Calculated properties

compound & symmetry & theory & remark & ΔH_f [eV/atom] \\
\hline
HfCdN2 & R-3m & r²SCAN & - & -0.95 \\
Mg2Rh6Ca3Sr & R3m & rev-vdW-DF2 & doubtful: it includes the strain energy of another functional's geometry & -0.38 \\
In2NiSc3 & P4/mmm & MS0 & doubtful: it includes the strain energy of another functional's geometry & -0.54 \\
ZnRhHfSc & P4mm & optB88-vdW & - & -0.63 \\
AlMo2 & Fmmm & RPA@r2SCAN & - & -0.06 \\
ordered Hf2In0.5Ga0.5 & C2/m & GGA-PBEsol & - & -0.26 \\
AlRu2 & P-3m1 & SevenNet-l3i5 (machine-learned potential) & not the ground state & -0.33 \\
ZrPtPb & F-43m & MS2 & - & -0.80 \\
LiNaLa2Sr2S2Se4 & Amm2 & MS0 & doubtful: it includes the strain energy of another functional's geometry & -1.95 \\
Ni4AlCa & F-43m & RPA@r2SCAN & - & -0.20 \\
GaTlCdSe2Te2 & C2 & MACE-MPA-0 (machine-learned potential) & - & -0.39 \\
Al5NAsP2Sb & Cm & HSE06 & - & -0.56 \\
CuNaS & P63/mmc & GGA-PBEsol & - & -0.68 \\
Hg7S5SeTe & R3m & MACE-MPA-0 (machine-learned potential) & - & 0.02 \\
AuGeSb & P3m1 & r²SCAN & - & 0.11 \\
In8As7Sb & P-4m2 & GGA-PBEsol & - & -0.17 \\
Ga2In3PAs4 & Imm2 & r2SCAN+SOC & - & -0.40 \\
AlWC2 & P3m1 & PET-OMat-S (machine-learned potential) & - & 0.28 \\
InZrHfN & P-3m1 & mBEEF & - & -1.14 \\
rhombohedral AlBiO3 & R3c & RPA@r2SCAN & - & -2.33 \\
AuAgCu2 & I4/mmm & r²SCAN & - & 0.01 \\
WVZr2 & R-3m & LDA & doubtful: it includes the strain energy of another functional's geometry & 0.20 \\
Mg2Sn4Se5Te & P3m1 & HSE06 & doubtful: it includes the strain energy of another functional's geometry & -0.64 \\
Mo3NbTa & I4mm & GGA-PBEsol & - & -0.16 \\